Compound, Case, Method, Remark, Result
α-cristobalite SiO2(101) slab with single (Q3) silanols at a coverage of 4.9 nm⁻², "C atom (in a molecule with no bond to the surface; bonded to 3 H and C; one of 6 alike) of intact adsorbed 2,2,6,6-tetramethyl-3,5-heptanedione (enol), θ = 0.61 nm⁻²", r2SCAN ΔSCF on r2SCAN+rVV10 geometries, "its lab check passed, but had no case like this", "C 1s BE (vs. E_vac of the adsorbate-free surface, one-point calibration to experiment) 290.27 eV"
hydroxylated m-HfO2(-111) slab with 2.3 singly coordinated and 2.3 bridge-bonded OH groups per nm² of surface, "C atom (in C9H21O3Ti; bonded to 3 H and C; one of 6 alike) of the adsorbed product of the step O-H* + Ti(OiPr)4 → O-Ti(OiPr)3* + iPrOH, θ = 0.76 nm⁻²", PBEsol ΔSCF on r2SCAN+rVV10 geometries, "its lab check passed, but had no case like this; the product may have lower forms", "C 1s BE (vs. E_vac of the adsorbate-free surface, one-point calibration to experiment) 289.78 eV"
pristine Ru(0001), "C atom (bonded to 2 H and 2 C; one of 2 alike) of intact adsorbed BuNH2, θ = 0.99 nm⁻²", PBEsol ΔSCF on r2SCAN+rVV10 geometries, "its lab check passed, but had no case like this", BE(C 1s) relative to the Fermi edge with single-line experimental calibration 284.72 eV